Calculated properties

Q: What does r²SCAN+rVV10 give for Rb3Na2US6 (space group C2/m, #12)?
A: The field gradient Vzz (Na) is 0.41 ×10²¹ V/m², the field gradient's asymmetry (Na) is 0.57, the quadrupole coupling size (Na) is 1.02 MHz and the highest NQR line (Na) is 0.537 MHz.

Q: What does r²SCAN+rVV10 give for Cs3Pb2I5Br2 (space group I4/mmm, #139)?
A: The field gradient Vzz (Pb) is -4.00 ×10²¹ V/m², the field gradient's asymmetry (Pb) is 0.00, the field gradient Vzz (Br) is 13.6 ×10²¹ V/m², the field gradient's asymmetry (Br) is 0.00, the quadrupole coupling size (Br) is 102 MHz and the highest NQR line (Br) is 50.8 MHz.

Q: What does r2SCAN meta-GGA give for YAu3 (space group P6_3/mmc, #194)?
A: The field gradient Vzz (Y) is -2.41 ×10²¹ V/m² and the field gradient's asymmetry (Y) is 0.00.

Q: What does r2SCAN meta-GGA give for YCu2Ga3 (space group P6/mmm)?
A: The field gradient Vzz (Ga) is -3.93 ×10²¹ V/m², the field gradient's asymmetry (Ga) is 0.51, the quadrupole coupling size (Ga) is 16.2 MHz and the highest NQR line (Ga) is 8.46 MHz.

Task: estimate the r²SCAN+U+rVV10 result for C3H9F6N3O2V2 (space group P2221).
Answer: field gradient Vzz (V) -3.70 ×10²¹ V/m², field gradient's asymmetry (V) 0.92, quadrupole coupling size (V) 4.65 MHz, highest NQR line (V) 0.905 MHz, field gradient Vzz (O) -2.62 ×10²¹ V/m² and field gradient's asymmetry (O) 0.29

Q: What does r2SCAN meta-GGA give for La2In2Sn (space group C2/m, #12)?
A: The field gradient Vzz (Sn) is -2.53 ×10²¹ V/m² and the field gradient's asymmetry (Sn) is 0.28.

Q: What does r2SCAN meta-GGA give for CaZn10Al2 (space group Fmmm, #69)?
A: The field gradient Vzz (Ca) is 0.58 ×10²¹ V/m², the field gradient's asymmetry (Ca) is 0.20, the quadrupole coupling size (Ca) is 0.576 MHz, the highest NQR line (Ca) is 0.123 MHz, the field gradient Vzz (Al) is 0.47 ×10²¹ V/m² and the field gradient's asymmetry (Al) is 0.73.

Task: estimate the r2SCAN meta-GGA result for Ag7Zn2Sn2 (space group Cm, #8).
Answer: field gradient Vzz (Sn) 7.80 ×10²¹ V/m² and field gradient's asymmetry (Sn) 0.39

Task: estimate the r2SCAN meta-GGA result for KAgRe2O8 (space group C2/m, #12).
Answer: field gradient Vzz (Re) -9.22 ×10²¹ V/m², field gradient's asymmetry (Re) 0.16, quadrupole coupling size (Re) 433 MHz and highest NQR line (Re) 129 MHz

Q: What does r2SCAN meta-GGA give for Tm4Si2O7S3 (space group I4_1/amd, #141)?
A: The field gradient Vzz (Si) is 2.82 ×10²¹ V/m² and the field gradient's asymmetry (Si) is 0.93.

Q: What does r²SCAN+rVV10 give for BaAg2SiTe2S2 (space group C2, #5)?
A: The field gradient Vzz (Te) is 34.4 ×10²¹ V/m², the field gradient's asymmetry (Te) is 0.87, the field gradient Vzz (S) is 9.57 ×10²¹ V/m², the field gradient's asymmetry (S) is 0.65, the quadrupole coupling size (S) is 16.1 MHz and the highest NQR line (S) is 8.57 MHz.

Q: What does r2SCAN meta-GGA give for LiAcOTe (space group P4/nmm, #129)?
A: The field gradient Vzz (Li) is -0.014 ×10²¹ V/m², the field gradient's asymmetry (Li) is 0.00, the quadrupole coupling size (Li) is 0.014 MHz, the highest NQR line (Li) is 0.007 MHz, the field gradient Vzz (Ac) is 25.9 ×10²¹ V/m² and the field gradient's asymmetry (Ac) is 0.00.

Q: What does r²SCAN+rVV10 give for CsAgSnBr4 (space group P2_1/m, #11)?
A: The field gradient Vzz (Cs) is -2.15 ×10²¹ V/m², the field gradient's asymmetry (Cs) is 0.51, the quadrupole coupling size (Cs) is 0.178 MHz, the highest NQR line (Cs) is 0.037 MHz, the field gradient Vzz (Ag) is -10.7 ×10²¹ V/m² and the field gradient's asymmetry (Ag) is 0.02.

Q: What does r2SCAN meta-GGA give for Pt2SnSb3 (space group Pm, #6)?
A: The field gradient Vzz (Sn) is -11.5 ×10²¹ V/m² and the field gradient's asymmetry (Sn) is 0.19.

Task: estimate the r2SCAN meta-GGA result for Sr2YPtO6 (space group P2_1/c, #14).
Answer: field gradient Vzz (Sr) -4.21 ×10²¹ V/m², field gradient's asymmetry (Sr) 0.58, quadrupole coupling size (Sr) 31.0 MHz, highest NQR line (Sr) 5.03 MHz, field gradient Vzz (Y) 0.85 ×10²¹ V/m² and field gradient's asymmetry (Y) 0.48

Q: What does r2SCAN meta-GGA give for MgInSn2 (space group Cmcm, #63)?
A: The field gradient Vzz (Mg) is -0.42 ×10²¹ V/m², the field gradient's asymmetry (Mg) is 0.14, the quadrupole coupling size (Mg) is 2.04 MHz, the highest NQR line (Mg) is 0.610 MHz, the field gradient Vzz (In) is 2.84 ×10²¹ V/m² and the field gradient's asymmetry (In) is 0.71.

Task: estimate the r2SCAN meta-GGA result for Ta3Co (space group Pm-3n, #223).
Answer: field gradient Vzz (Ta) 26.7 ×10²¹ V/m², field gradient's asymmetry (Ta) 0.02, quadrupole coupling size (Ta) 2043 MHz, highest NQR line (Ta) 438 MHz, field gradient Vzz (Co) -0.43 ×10²¹ V/m² and field gradient's asymmetry (Co) 0.66

Q: What does r2SCAN meta-GGA give for Er3FeSi3 (space group C2/m)?
A: The field gradient Vzz (Fe) is -2.76 ×10²¹ V/m² and the field gradient's asymmetry (Fe) is 0.59.

Task: estimate the r2SCAN meta-GGA result for Y2Ni5C3 (space group P4/mbm, #127).
Answer: field gradient Vzz (Y) 5.52 ×10²¹ V/m² and field gradient's asymmetry (Y) 0.29

Q: What does r2SCAN meta-GGA give for Mn6RuRh (space group P4/mmm, #123)?
A: The field gradient Vzz (Ru) is 3.62 ×10²¹ V/m², the field gradient's asymmetry (Ru) is 0.00, the quadrupole coupling size (Ru) is 40.3 MHz, the highest NQR line (Ru) is 12.1 MHz, the field gradient Vzz (Rh) is 0.34 ×10²¹ V/m² and the field gradient's asymmetry (Rh) is 0.00.

Q: What does r²SCAN+rVV10 give for KPaSe2S (space group P4/mmm, #123)?
A: The field gradient Vzz (Se) is -2.60 ×10²¹ V/m², the field gradient's asymmetry (Se) is 0.40, the field gradient Vzz (S) is -1.61 ×10²¹ V/m², the field gradient's asymmetry (S) is 0.00, the quadrupole coupling size (S) is 2.70 MHz and the highest NQR line (S) is 1.35 MHz.

Q: What does r²SCAN+rVV10 give for Mn3PtS8 (space group R-3m, #166)?
A: The field gradient Vzz (Mn) is -0.74 ×10²¹ V/m², the field gradient's asymmetry (Mn) is 0.84, the quadrupole coupling size (Mn) is 5.94 MHz and the highest NQR line (Mn) is 1.61 MHz.

Q: What does r2SCAN meta-GGA give for Ca2NiRhZn (space group Imm2, #44)?
A: The field gradient Vzz (Ca) is -2.81 ×10²¹ V/m², the field gradient's asymmetry (Ca) is 0.87, the quadrupole coupling size (Ca) is 2.77 MHz, the highest NQR line (Ca) is 0.546 MHz, the field gradient Vzz (Ni) is -4.40 ×10²¹ V/m² and the field gradient's asymmetry (Ni) is 0.33.

Task: estimate the r²SCAN+rVV10 result for Rb5CoO2Se (space group P4/mmm, #123).
Answer: field gradient Vzz (Co) 3.88 ×10²¹ V/m², field gradient's asymmetry (Co) 0.00, quadrupole coupling size (Co) 39.4 MHz, highest NQR line (Co) 8.44 MHz, field gradient Vzz (O) 0.83 ×10²¹ V/m² and field gradient's asymmetry (O) 0.00